Simulation summary

Compound	Symmetry	Method	Result	lab value
chalcopyrite lithium indium telluride	I-42d	HSE06 with spin-orbit coupling	calculated band gap 2.02 eV	band gap 1.5 eV (tetragonal, direct)
SnBaAg₂Te₄	I222	HSE06	calculated lowest direct bandgap 0.23 eV	-
In₂Sr₃As₄	Pnnm	r²SCAN	calculated band gap 0.55 eV	-
Mo₂FeFrO₈	Pnma	r2SCAN+U	mean atomic volume 16.8 Å³/atom	-